When Br(S) in TlSbP2S6 (space group P21, monoclinic) (under growth conditions most conducive to the defect, on the 2a site at (0.33, 0.42, 0.0)) is calculated with r2SCAN+rVV10 with HSE06 band edges, the ΔHf (EF = E_VBM + Eg/2) is 0.89 eV.
When C on P's site in fibrous red P (space group P-1) (site 2i at 0.04 0.1 0.35, in the growth that favours it most) is calculated with r2SCAN+rVV10 with HSE06 band edges, the ΔHf (EF = E_VBM + Eg/2) is 1.70 eV.
When Sn(As) in As2SeS2 (space group P21/c, monoclinic) (lattice site 4e (0.29, 0.67, 0.98), growth environment where the defect forms most readily) is calculated with r2SCAN+rVV10 with HSE06 band edges, the ΔHf (EF = E_VBM + Eg/2) is 0.99 eV.
When F(O) in beta-magnesium molybdate (8j site at (0.14, 0.36, 0.61), most favorable growth conditions for the defect) is calculated with r2SCAN with HSE06 band edges, the ΔHf (EF = E_VBM + Eg/2) is 0.54 eV.